First-principles data

Crystal	Theory	Remark	lg(k_rev/s⁻¹) at 300 °C, site-normalised, unit coverages
splitting of Al(CH₃)I* into co-products AlI* and CH₃* on the (110) face of molybdenum	harmonic transition-state theory on optB88-vdW//rev-vdW-DF2	the same calculation in rev-vdW-DF2 missed its lab check on barriers; no saddle, as the path falls straight to the products	3.9
AlH* dissociation to Al* and H* on the Ru(0001) surface	harmonic transition-state theory on r2SCAN+rVV10//rev-vdW-DF2	the same calculation in rev-vdW-DF2 missed its lab check on barriers	11.4
decomposition of CHNH* into HCN* and H* over Si/Ti-terminated TiSi₂(131) in the C54 phase (lattice constants ordered a < b < c)	harmonic transition-state theory on rev-vdW-DF2	this method missed its lab check on barriers; the surface itself rearranges	6.9